Simulation summary

adsorbed CHCHCHCCHO on Ir(111)
functional: rev-vdW-DF2
shortest interfacial C–Ir bond, adsorbate C to surface Ir: 2.02 Å
shortest interfacial O–Ir bond, adsorbate O to surface Ir: 2.11 Å
maximum C-C bond length within the adsorbate: 1.48 Å
internal C-O bond length of the adsorbate: 1.27 Å